Computed values

LaZnIn3 (space group I-4m2) was studied in r2SCAN meta-GGA, where its mean net atomic charge of La from Bader analysis equals 1.44 e, its mean net atomic charge of Zn from Bader analysis equals -0.23 e and its mean net atomic charge of In from Bader analysis equals -0.41 e.

B1 Co1 (space group I4₁/amd) was studied in r2SCAN meta-GGA, where its reflectance at a wavelength of 450 nm equals 48 %, its reflectance at a wavelength of 550 nm equals 61 %, its reflectance at a wavelength of 633 nm equals 61 % and its reflectance at a wavelength of 650 nm equals 60 %.

Within r2SCAN meta-GGA, LaYAu4 (space group C2/m) is found to have a colour parameter L* of 73, a color coordinate a* of 4, a CIELAB b* of 2 and a C* of 4.

Within r²SCAN+U, Cu1 K2 N6 O12 Sr1 (space group Fmmm) is found to have a mean atomic spin moment of copper including its induced spin density of 1 μ_B.

Within r2SCAN meta-GGA, Te1 Y4 Zn1 (space group Pnma) is found to have a shortest Y–Zn distance of 2.96 angstrom and a shortest Y–Te distance of 3.20 angstrom.

Ba3 Ga1 In1 Sn2 (space group Imm2) was studied in r2SCAN meta-GGA, where its single-crystal elastic constant C44 equals 16.2 GPa, its single-crystal elastic constant C55 equals 16.3 GPa and its single-crystal elastic constant C66 equals 28.8 GPa.

Cl4 In1 U1 (space group C2/c) was studied in HSE06 hybrid DFT, where its largest sphere-integrated U moment magnitude equals 2.71 μ_B.

Within r²SCAN+rVV10, Rb3Sc3PaTe8 (space group R-3m) is found to have a formation energy from the elements of -1.39 eV per atom.